N-transfer step from adsorbed NHN to the Ir(100) surface, NHN* → NH* + N* | r2SCAN+rVV10//rev-vdW-DF2 (remark: not checked against measurements) | reaction energy (each species adsorbed separately) -0.46 eV
adsorbate-free 4H-SiC(11-20), etch step XeF2(g) → F (on 1 Si) + XeF (on 1 C) (XeF2 breaking its Xe-F bond), 1.07 nm² cell | RPBE//r2SCAN+rVV10 (remark: not checked against measurements) | reaction energy (from the separated reactants to the product) -3.13 eV
non-crystalline SiO2 bearing 4.1 surface OH groups per nm², reaction O-H* + O-GeMe3* → (O)2GeMe2* + CH4 (later ligand exchange; following O-H* + GeMe4 → O-GeMe3* + CH4; the grafted Ge is bonded to one O of the surface), 1.45 nm² cell | HSE06-D3(BJ)//r2SCAN+rVV10 with a CCSD(T) cluster correction (remark: not checked against measurements; one patch of a glass that a learned potential made) | reaction energy (to the separated products) -0.21 eV | reaction energy (to the adsorbed products, before desorption) -0.33 eV | desorption energy of the gaseous product 0.12 eV
Hf(N(CH3)2)2(C5H5)* → Hf(N(CH3)2)(C5H5)* + N(CH3)2* on HfN(100) (Hf/N termination) | r2SCAN+rVV10//rev-vdW-DF2 (remark: this method puts whole depositions too far uphill) | reaction energy (each species adsorbed separately) -0.01 eV
germanium (100) surface in the 2×1 reconstruction with one hydrogen atom at each end of every dimer, etch step F2(g) → F (on a further Ge) + F (on the site's own Ge), with none of the surface's bonds parted, though Ge-Ge is stretched to 3.0 Å (the first reaction of F2 near the Ge-Ge back bond of (*Ge)2GeF2; once the site has reacted with 1 HF), 1.28 nm² cell | r2SCAN+rVV10 (remark: not checked against measurements) | reaction energy (from the separated reactants to the product) -4.46 eV
(-111) surface of monoclinic HfO2, hydroxylated with 2.3 terminal and 2.3 bridging OH per nm², reaction O-H* + AlBr3 → O-AlBr2* + HBr (first ligand exchange), 1.31 nm² cell | rev-vdW-DF2//r2SCAN+rVV10 (remark: not checked against measurements; other bonds change too) | reaction energy (from the separated reactants to the separated products) -1.78 eV
(110) NiAl with 4.3 Br nm⁻² on its terrace, etch step *NiBr + *Br → NiBr2(g) (the Ni is an adatom, and takes Br from the terrace), 0.92 nm² cell | RPBE//r2SCAN+rVV10 (remark: not checked against measurements; the open-shell product is less sure) | reaction energy (to the separated products) 1.66 eV | desorption energy of the gaseous product (from its lowest adsorbed form found) 1.80 eV
the reaction Ta(NH3)Cp2* → TaCp2* + NH3* on N-terminated ε-TaN(10-11) | optB88-vdW//rev-vdW-DF2 (remark: this method puts whole depositions too far uphill) | reaction energy (each species adsorbed separately) -1.28 eV